Simulation summary

- copper magnesium tin telluride (Cu2MgSnTe4) (I-4): r²SCAN + spin-orbit coupling r2SCAN gap with the coupling 0.07 eV
- calcium iridium phosphide (CaIr2P2) (P3221): r²SCAN + spin-orbit coupling r2SCAN gap with the coupling 0.33 eV
- barium metavanadate (P-31m): r²SCAN + spin-orbit coupling r2SCAN gap with the coupling 1.83 eV
- lanthanum gold indium selenide (La2AuInSe5) (Cmc21): r²SCAN + spin-orbit coupling r2SCAN gap with the coupling 1.10 eV
- WMo3Se8 (P-6m2): r²SCAN + spin-orbit coupling r2SCAN gap with the coupling 0.96 eV
- K2Cd2OSe2 (C2/m): r²SCAN + spin-orbit coupling r2SCAN gap with the coupling 1.85 eV
- TlAgSeO4 (I-4): r²SCAN + spin-orbit coupling r2SCAN gap with the coupling 2.86 eV
- C10H10AgClN4O4S (P21212): r²SCAN + spin-orbit coupling r2SCAN gap with the coupling 2.89 eV